r²SCAN+rVV10 predicts that CF2 adsorbed on Si0.5Ge0.5(100), with OH on each dimer's Si and H on its Ge, on alternate sides of the row (coverage 0.82 per nm², intact) (remark: one random arrangement of the alloy; at best metastable, as a reacted form is lower in r2SCAN+rVV10) has a minimum C-H distance between adsorbate C and surface H of 1.23 Å, a closest H···F hydrogen-bonding contact, surface O-H as donor of 1.97 Å and a largest change in carbon-fluorine bond length on adsorption of 0.078 Å.